DFT results

HSE06 hybrid DFT run on interstitial O in amorphous InGaZnO4, at a site where it rests at charge 0 as a peroxide ion, with O bonded to In at 2.24 Å, In at 2.25 Å, In at 2.30 Å, and O bonded to Ga at 2.09 Å, Ga at 2.32 Å (remark: a learned potential made the glass; not checked against measurements, and a related check on crystals missed; a single hole may be bound too weakly; one site in one model) finished: U_eff = -0.23 eV
HSE06 hybrid DFT run on a C vacancy near the interface of SiO2 on 4H-SiC(11-20), 0.8 Å into the 4H-SiC from interface 2, at a site bonded to 1 O + 3 Si (remark: one site in one model; the defect moves or rebonds away from this site; includes a wider rearrangement of the stack; this method missed its lab check) finished: U_eff (q = +1) = -0.36 eV, U_eff (q = 0) = 1.79 eV, U_eff (q = -1) = -0.11 eV